DFT results

compound  space group  system  method  remark  result
wurtzite GaN with Mg on 12.5% of the cation sites and Ge on 12.5% of the cation sites  -  stress-free, one quasi-random Ga36Mg6Ge6N48 cell  DFT-r2SCAN  not checked against measurements  lattice constant a 3.200 Å; lattice parameter c 5.193 Å
molecular O2 at an interstitial site in a-InGaZnO4 generated with a cooling rate of 3 K/ps  -  at a void-edge site hosting molecular O2 (S = 1) at q = 0, neither O coordinated to a metal  HSE06 (relaxed in HSE06)  a learned potential made the glass; not checked against measurements, and a related check on crystals missed; one site in one model  effective correlation energy U_eff 0.33 eV
tetragonal (P42/nmc) Hf0.5Zr0.5O2:Dy with Dy at a cation-site fraction of 6.25% and compensating V_O at an O-site fraction of 1.56%  -  stress-free, Hf15Zr15Dy2O63 SQS supercell, one configuration  DFT-HSE06  the same calculation in r2SCAN+rVV10 missed its lab check  mean static dielectric constant at fixed strain 51.2; ε_min^S (static, smallest principal value) 20.9; intermediate principal static dielectric constant at constant strain 60.2; greatest principal value of the static relative permittivity tensor at zero strain change 72.6
H2/TiN(100) with mixed N/Ti termination  -  -  optB88-vdW//rev-vdW-DF2  the same calculation in rev-vdW-DF2 missed its lab check  E_ads (negative if bound) -0.13 eV
CH3CCHCCH2 adsorbed on Al/Co-terminated CoAl(110)  -  -  rev-vdW-DF2  -  net adsorbate charge (Bader partitioning of the electron density) -1.32 e; adsorption-induced work function change at a coverage of one adsorbate per 0.91 nm² -0.61 eV; wavenumber of the stiffest harmonic adsorbate mode 3009 cm^-1
gas-phase dissociation Te(iPr)F⁻ → Te(iPr) + F⁻  -  -  ωB97M-V//ωB97X-D3(BJ)  not checked against measurements; a structure keeps a stray imaginary mode  ΔE_diss(0 K) 1.22 eV
initially bare RuAl(110), after adsorbing 16.0 S per nm²  -  reaction 1/2 S2(g) → S(surface), 1.00 nm² cell  rev-vdW-DF2//r²SCAN+rVV10  r2SCAN+rVV10 missed its lab check; a rebuilt layer, which a real surface needn't reach; r2SCAN+rVV10's magnetism here may be an artefact  mean energy of reaction for building up this coverage from zero -2.00 eV; coverage-averaged reaction energy, 12.0 nm⁻² → this coverage -1.36 eV
CH3CH2CH2C(ads) on HfSi(210) (Si-term., b < c < a)  -  -  rev-vdW-DF2  -  net adsorbate charge (Bader partitioning of the electron density) -1.49 e; adsorption-induced work function change at a coverage of one adsorbate per 1.07 nm² -0.25 eV; wavenumber of the stiffest harmonic adsorbate mode 3008 cm^-1
amorphous oxide with a metal composition of In:Ga:Zn = 1:3:6  -  O atom (of a hydroxyl; neighbours Ga at 1.90 Å (which has 4 O), Zn at 2.08 Å (4 O), Zn at 2.18 Å (4 O); H at 1.005 Å; 1.01 Å from the defect) at interstitial H (charge -1; as a hydroxyl; nearest metals Ga at 2.3 Å, Zn at 2.4 Å, Zn at 2.7 Å, Zn at 2.8 Å and In at 3.0 Å)  r²SCAN ΔSCF  a learned potential made the glass; metals trap two of the electrons, and in HSE06 such forms are almost never as stable as charge +1; without the cell's charged background, about 0.2 eV higher per unit of positive charge  O 1s core-level binding energy shift relative to the O average in the defect-free film 2.00 eV
low-cristobalite SiO2(101) carrying 4.9 single silanol (≡Si–OH) sites per nm²  -  etch step (*O)SiF3 + HBr(g) → *OH + SiBrF3(g) (HBr breaking the last Si-O back bond; once the site has reacted with 2 HF), supercell cross-section 1.63 nm²  HSE06-D3(BJ)//r²SCAN+rVV10 with a CCSD(T) cluster correction  not checked against measurements  ΔE_rxn with reactants and products at infinite separation 0.58 eV; reaction energy before product desorption (relative to isolated reactants) 0.17 eV; E_des of the gaseous product 0.41 eV
gaseous Mn(CO)5  -  name: pentacarbonylmanganese  PBE0-D3(BJ)//ωB97X-D3(BJ)  not checked against measurements  vertical IE 7.83 eV
Li-Ti co-doped wurtzite GaN with 12.5% Li and 25% Ti on the cation sites  -  stress-free, Ga30Ti12Li6N48 SQS supercell, one configuration  r²SCAN+rVV10  -  mean Z* of Ga normal to the c axis 2.77 e; Z*_33(Ga), mean, with axis 3 along c 2.94 e; mean Z* of Li normal to the c axis 0.96 e; Z*_33(Li), mean, with axis 3 along c 1.09 e; mean Z* of Ti normal to the c axis 3.61 e; Z*_33(Ti), mean, with axis 3 along c 3.95 e
gaseous TaF2  -  -  PBE0-D3(BJ)  a ground state's spin is unsure  spin-state splitting E_BS-doublet − E_quartet 24.3 kJ/mol
interstitial Ni inside the layer in free-standing monolayer 1T-SnS2  -  -  r²SCAN+rVV10  the same atoms are lower as another defect; not checked against measurements  E_form (neutral, fcc Ni reference) 1.29 eV
BCl3 adsorbed on monolayer MoS2 (freestanding)  -  coverage 0.72 × 10¹⁴ cm⁻², molecular state  r²SCAN+rVV10  not checked against measurements  adsorption energy E_ads (negative = exothermic) -0.36 eV
Al-terminated θ-CuAl2(110) roughened by a half-monolayer strip of its own atoms between two straight steps  -  cut with its top layer 1.35 Å above the next (Al) layer, termination variant 1, steps about 12.7 Å apart, 122 Å² surface cell  r²SCAN + Boltzmann transport  this method missed its lab check on pure metals  complement of the specularity parameter, 1 - p (0 for specular scattering) 0.803; surface-scattering contribution to the resistivity–thickness product per surface, thick-film limit, averaged over current directions 10.52 μΩ cm nm; thick-film resistivity increase times thickness per surface for current along [001], parallel to the steps 8.44 μΩ cm nm; thick-film resistivity increase times thickness per surface for current along [1-10], perpendicular to the steps 12.63 μΩ cm nm
gaseous OsO4  -  name: osmium tetroxide  ωB97M-V//ωB97X-D3(BJ)  -  positive-ion energy change on relaxing from the neutral's geometry -0.30 eV; ΔE_relax (anion, neutral geometry → anion geometry) -0.32 eV
GaN  F-43m  intrinsic SF on (111)  PBEsol on r²SCAN geometries  -  −eΔφ across the fault, going toward the cation face (φ = electrostatic potential) 0.164 eV
clean W(110) surface versus an a-SiO2 surface with 4.1 OH groups per nm²  -  initial uptake of HfI4 after the inhibitor acetylacetone (enol) (100 Pa; a layer with a one-molecule gap in each cell wherever it stays), 10 Pa precursor partial pressure  transition-state theory on rev-vdW-DF2//r²SCAN+rVV10 (no better than guessing on published processes)  this method missed its lab check on sticking probabilities; first steps on ideal surfaces, not a film's selectivity; one patch of a glass that a learned potential made; the reference surface relaxed to a lower form; the slab has a lower form; this approach missed its lab check on selectivity; uptake on W(110) may be too high  log10 uptake rate on W(110) minus log10 uptake rate on SiO2 at 150 °C 0.0; log10 uptake rate on W(110) minus log10 uptake rate on SiO2 at 250 °C 0.0; log10 uptake rate on W(110) minus log10 uptake rate on SiO2 at 350 °C 0.2
Si  Fd-3m  Ga_Si at the (111) intrinsic stacking fault, q = 0, incl. its charge carrier as under heavy doping, this site minus the bulk site  r²SCAN (VASP)  not checked against measurements; may be wrong, to judge by measurements  site energy ΔE in a hexagonal (ABA) stacking environment, 0.4 Å from the central plane of the planar defect -0.119 eV; site energy ΔE in a hexagonal (ABA) stacking environment, 2.8 Å from the central plane of the planar defect -0.093 eV; E_seg (cubic stacking, 3.6 Å from the fault midplane) -0.068 eV; E_seg (cubic stacking, 5.9 Å from the fault midplane) -0.027 eV; E_seg (cubic stacking, 9.8 Å from the fault midplane) -0.005 eV
amorphous Al2O3 with 7.2 OH per nm²  -  reaction Mo(cht)(CO)3 → Mo(cht)(CO)2* + CO (Mo(cht)(CO)3 = tricarbonyl(cycloheptatriene)molybdenum), 1.11 nm² cell, gas at 10 Pa  transition-state theory on r²SCAN+rVV10  this method missed its lab check on sticking probabilities; one patch of a glass that a learned potential made; the slab has a lower form  Arrhenius activation energy for reaction from the adsorbed state (250 °C) 1.35 eV; log10(A / s⁻¹) for the reaction from the adsorbed state at 250 °C 12.8; log k (base 10, k in s⁻¹) for the surface reaction from the adsorbed state at 250 °C -0.2; log10 of the backward rate constant (s⁻¹) at 250 °C 6.8; log10 of the reaction probability per surface collision at 250 °C -8.9
Co  P63/mmc  interstitial N at the prismatic ⟨a⟩ edge dislocation, Burgers vector 1/3⟨11-20⟩, line along [0001], glide plane (1-100), one defect per 8.2 Å of line  r²SCAN on RPBE geometries  this method missed its lab check in other metals; relaxed with another moment than this method's; this method wrongly puts fcc cobalt below hcp  dislocation binding energy E_b (E_b > 0 means attraction) 0.67 eV
gas-phase reaction CoCp(C4H6) → CoCp + butadiene  -  C4H6: butadiene  PBE0-D3(BJ)  not checked against measurements  DH_298 (bond dissociation enthalpy) 230.1 kJ/mol; entropy of reaction, ΔS_rxn (T = 298 K, P = 1 bar) 195 J/(mol K)
amorphous HfO2 with 6.7 OH per nm²  -  reaction O-H* + HfCp2Cl2 → O-Hf(C5H5)2Cl* + HCl (HfCp2Cl2 = dichlorobis(cyclopentadienyl)hafnium) at a full inhibitor layer of acetic acid (bound by AcOH + OH* → C2H3O2* + H2O; 6.7 per nm²), less one molecule per cell,, 1.19 nm² cell  rev-vdW-DF2//r²SCAN+rVV10  not checked against measurements; a surface atom is drawn up, over an unknown barrier; one patch of a glass that a learned potential made  ΔE_r for forming the adsorbed products from the non-interacting reactants 0.22 eV; reaction energy between isolated reactants and isolated products 0.50 eV